Q: What does r²SCAN give for WMn3B4 (Pm)?
A: The atomic volume is 9.1 A^3/atom.

Q: What does r²SCAN give for AlMnSi (P4/nmm, no. 129)?
A: The atomic volume is 11.9 A^3/atom.